According to rev-vdW-DF2//r2SCAN+rVV10, the reaction [C5H7O2]* + HfCl4 → Cl* + [C5H7O2]HfCl3* at a full inhibitor layer of acetylacetone (enol) (bound by Hacac → C5H7O2* + ½ H2; 3.4 per nm²), less one molecule per cell, on bare TiN(100) (1.78 nm² cell) (remark: not checked against measurements; from a constrained structure, not a true saddle; the top may be a constrained point on the way into the layer) has an E$_{TS}$ relative to the separated reactants of -0.38 eV. At the r2SCAN+rVV10 level, the reaction Si-O + H2O → Si-OH + H-O of one molecule with one Si-O bond in porous carbon-doped oxide (SiCOH) with a methyl-to-silicon ratio of 2:3 (Si$_{27}$C$_{18}$O$_{45}$H$_{54}$ supercell) (at one 1.63 Å bond picked as typical, with the attacked Si bonded to 3 O and 1 C, and the leaving O to 2 Si at an angle of 134° to the bond) (remark: barely checked against measurements; the glass is a bond-switching model; probably about 0.2 eV too low, to judge by coupled cluster on molecules) shows a reaction barrier measured from the free molecule and the empty glass of 1.28 eV and an activation energy E$_{a}$ from the lowest-energy pre-reaction state at the bond of 1.67 eV. At the r2SCAN on r2SCAN+rVV10 geometries level, the reaction Si-O + H2O → Si-OH + H-O of one molecule with one Si-O bond in phosphosilicate glass (P/Si molar ratio 0.125, simulated as Si$_{32}$P$_{4}$O$_{74}$) (at one 1.63 Å bond picked for a low transition state, with the attacked Si bonded to 4 O, and the leaving O to 2 Si at an angle of 126° to the bond) (remark: barely checked against measurements; the glass is a bond-switching model; probably about 0.2 eV too low, to judge by coupled cluster on molecules) shows a reaction barrier measured from the free molecule and the empty glass of 0.48 eV and an activation energy E$_{a}$ from the lowest-energy pre-reaction state at the bond of 0.71 eV. According to r2SCAN+rVV10, the reaction [C6H5S]* + HfCp(NMe2)3 → NMe2* + [C6H5S]Hf(C5H5)(NMe2)2 (HfCp(NMe2)3 = (cyclopentadienyl)tris(dimethylamido)hafnium) at a full inhibitor layer of benzenethiol (bound by PhSH → C6H5S* + ½ H2; 5.4 per nm²), less one molecule per cell, on clean Cu(111) (1.48 nm² cell) (remark: not checked against measurements; a higher saddle may lie on the way; a surface atom is drawn up, over an unknown barrier; an inhibitor lifts off the surface, over an unknown barrier; from a constrained structure, not a true saddle) has an E$_{TS}$ relative to the separated reactants of 1.57 eV and an E$_{TS}$ − E$_{IS}$, with the adsorbed state as initial state (IS) of 2.26 eV. At the rev-vdW-DF2//r2SCAN+rVV10 level, the reaction APTES → SiC9H23NO3* (in which the surface's N-Si bond parts; APTES = (3-aminopropyl)triethoxysilane) on amorphous Si$_{3}$N$_{4}$ with 4.3×10¹⁴ cm⁻² NH$_{2}$ and 4.3×10¹⁴ cm⁻² NH (1.16 nm² cell) (remark: r2SCAN+rVV10 missed its lab check on barriers; its edge-sharing tetrahedra may be unusually reactive; one patch of a glass that a learned potential made; the slab has a lower form) shows an E$_{TS}$ relative to the separated reactants of 0.22 eV. At the rev-vdW-DF2//r2SCAN+rVV10 level, the reaction O-[C6H11]* + HfCl4 → O-HfCl3* + [C6H11]Cl at a full inhibitor layer of 3-hexyne (bound by hexyne + H* → C6H11*; 2.5 per nm²), less one molecule per cell, on amorphous HfO2 with 6.7 OH per nm² (1.19 nm² cell) (remark: not checked against measurements; one patch of a glass that a learned potential made) shows an E$_{TS}$ relative to the separated reactants of 0.23 eV, an E$_{TS}$ − E$_{IS}$, with the adsorbed state as initial state (IS) of 1.66 eV, a ΔE$_{rxn}$ (separated reactants → adsorbed products) of -0.61 eV and an overall reaction energy, separated reactants to separated products of 0.11 eV. At the optB88-vdW//r2SCAN+rVV10 level, the reaction [C4H7O]* + HfCl4 → Cl* + [C4H7O]HfCl3* at a full inhibitor layer of butanal (bound by butanal → C4H7O* + ½ H2; 5.9 per nm²), less one molecule per cell, on clean Mo(110) (1.54 nm² cell) (remark: not checked against measurements; an inhibitor lifts off the surface, over an unknown barrier; an unconfirmed saddle; includes a rearrangement of the surface; the top may be a constrained point on the way into the layer) shows an E$_{TS}$ relative to the separated reactants of 0.06 eV and an E$_{TS}$ − E$_{IS}$, with the adsorbed state as initial state (IS) of 0.61 eV. At the optB88-vdW//r2SCAN+rVV10 level, the reaction Hf(NMe2)4 → C8H23HfN4* + H* (by C-H scission; Hf(NMe2)4 = tetrakis(dimethylamido)hafnium) at a full inhibitor layer of chlorotrimethylsilane (bound by SiMe3Cl → SiC3H9* + Cl*; 2.0 per nm²), less one molecule per cell, on clean W(110) (1.48 nm² cell) (remark: not checked against measurements; an unconfirmed saddle; the inhibitors move aside, over an unknown barrier) shows an E$_{TS}$ relative to the separated reactants of -1.75 eV, an E$_{TS}$ − E$_{IS}$, with the adsorbed state as initial state (IS) of 0.48 eV and a ΔE$_{TS}$ = E$_{TS}$(with inhibitor) − E$_{TS}$(without inhibitor), best site on each surface of 1.17 eV. At the r2SCAN+rVV10 level, the reaction O-H* + AlMe2(OiPr) → O-AlMe2* + iPrOH (AlMe2(OiPr) = isopropoxodimethylaluminium) at a full inhibitor layer of acetic acid (bound by AcOH + OH* → C2H3O2* + H2O; 5.4 per nm²) on a-Al$_{2}$O$_{3}$ with a surface OH coverage of 7.2 per nm² (1.11 nm² cell) (remark: not checked against measurements; one patch of a glass that a learned potential made; the reference layer relaxed to a lower form; the slab has a lower form) shows an E$_{TS}$ relative to the separated reactants of 0.79 eV, an E$_{TS}$ − E$_{IS}$, with the adsorbed state as initial state (IS) of 2.31 eV, a ΔE$_{TS}$ = E$_{TS}$(with inhibitor) − E$_{TS}$(without inhibitor), best site on each surface of 3.20 eV, a ΔE$_{rxn}$ (separated reactants → adsorbed products) of 0.40 eV and an overall reaction energy, separated reactants to separated products of 0.37 eV. According to r2SCAN+rVV10, the reaction Zn-O + H2O → Zn-OH + H-O of one molecule with one Zn-O bond in a-InGaZnO$_{4}$ (at one 1.97 Å bond picked for a low transition state, with the attacked Zn bonded to 4 O, and the leaving O to 2 Zn and 2 In at angles of 84°, 113° and 166° to the bond) (remark: barely checked against measurements; a learned potential made the glass; other bonds change too; probably about 0.2 eV too low, to judge by coupled cluster on molecules; the search is unsure in glasses with a metal; the attacked bond doesn't fully break) has a reaction barrier measured from the free molecule and the empty glass of -0.14 eV. At the r2SCAN+rVV10 level, the reaction Hf(OtBu)4 → Hf(OtBu)3* + OtBu* (Hf(OtBu)4 = tetrakis(tert-butoxo)hafnium) on hydroxylated monoclinic ZrO$_{2}$($\bar{1}$11) with 4.5 bridging OH nm⁻² (1.33 nm² cell) (remark: this method missed its lab check on barriers; a lower path may exist; crowded by its periodic images; the saddle may be that of another motion) shows an E$_{TS}$ relative to the separated reactants of -1.59 eV. According to ωB97M-V//r2SCAN+rVV10, the reaction Ru(tmm)(CO)3 → Ru(tmm)(CO)2* + CO (Ru(tmm)(CO)3 = tricarbonyl(trimethylenemethane)ruthenium) at a full inhibitor layer of tris(dimethylamino)(methyl)silane (bound by SiMe(NMe2)3 + H* → SiC5H15N2* + C2H7N; 0.7 per nm²) on SiOCH, modeled as methylated amorphous SiO$_{2}$ with 2.8 Si-CH$_{3}$ and 1.4 OH per nm² (1.45 nm² cell) (remark: not checked against measurements; one patch of a glass that a learned potential made; the slab may have a lower form) has an E$_{TS}$ relative to the separated reactants of 1.15 eV, an E$_{TS}$ − E$_{IS}$, with the adsorbed state as initial state (IS) of 1.74 eV, a ΔE$_{TS}$ = E$_{TS}$(with inhibitor) − E$_{TS}$(without inhibitor), best site on each surface of 0.03 eV, a ΔE$_{rxn}$ (separated reactants → adsorbed products) of 0.84 eV and an overall reaction energy, separated reactants to separated products of 1.09 eV. According to ωB97M-V//r2SCAN+rVV10 with a CCSD(T) cluster correction, the reaction AsH3 → AsH2* + H* (opening one of the surface's Si-Si bonds) on (110)-oriented silicon terminated with one hydrogen per topmost surface atom (1.25 nm² cell) (remark: r2SCAN+rVV10 missed its lab check on barriers) has an E$_{TS}$ relative to the separated reactants of 2.15 eV. According to optB88-vdW//r2SCAN+rVV10, the reaction HfCpCl3 → C5H4Cl3Hf* + H* (by C-H scission; HfCpCl3 = trichloro(cyclopentadienyl)hafnium) at a full inhibitor layer of acetic acid (bound by AcOH → C2H3O2* + ½ H2; 7.6 per nm²), less one molecule per cell, on bare Ru(0001) (1.57 nm² cell) (remark: not checked against measurements) has an E$_{TS}$ relative to the separated reactants of 1.29 eV, an E$_{TS}$ − E$_{IS}$, with the adsorbed state as initial state (IS) of 1.86 eV, a ΔE$_{TS}$ = E$_{TS}$(with inhibitor) − E$_{TS}$(without inhibitor), best site on each surface of 3.02 eV and a ΔE$_{rxn}$ (separated reactants → adsorbed products) of 1.07 eV. According to rev-vdW-DF2//r2SCAN+rVV10, the reaction HfCl4 → HfCl3* + Cl* at a full inhibitor layer of aniline (bound by aniline → C6H6N* + H*; 4.5 per nm²) on bare C54 TiSi$_{2}$(001) surface (1.57 nm² cell) (remark: not checked against measurements; from a constrained structure, not a true saddle; the inhibitors move aside, over an unknown barrier; the slab has a lower form; the top may be a constrained point on the way into the layer) has an E$_{TS}$ relative to the separated reactants of 2.34 eV and a ΔE$_{TS}$ = E$_{TS}$(with inhibitor) − E$_{TS}$(without inhibitor), best site on each surface of 5.56 eV. At the rev-vdW-DF2 on r2SCAN+rVV10 geometries level, the reaction Si-N + HF → Si-F + H-N of one molecule with one Si-N bond in a-Si$_{2}$N$_{2}$O (at one 1.75 Å bond picked as typical, with the attacked Si bonded to 1 O and 3 N, and the leaving N to 3 Si at angles of 87° and 134° to the bond) (remark: barely checked against measurements; a learned potential made the glass; other bonds change too; probably about 0.2 eV too low, to judge by coupled cluster on molecules; the highest of 3 saddles) shows a reaction barrier measured from the free molecule and the empty glass of 1.55 eV and an activation energy E$_{a}$ from the lowest-energy pre-reaction state at the bond of 2.07 eV.